Calculated properties

Within r2SCAN, Sc$_{4}$MoSi$_{3}$ (I4/mcm, no. 140) is found to have a formation energy of -0.75 eV per atom.
Y$_{6}$Pd$_{2}$Zn (Immm, no. 71) was studied in r2SCAN, where its formation energy equals -0.49 eV per atom.
YTaN$_{2}$ (R$\bar{3}$m, no. 166) was studied in r2SCAN, where its formation energy equals -1.55 eV per atom.
Cu$_{8}$ZnAl$_{4}$ (Pmm2, no. 25) was studied in r2SCAN, where its formation energy equals -0.12 eV per atom.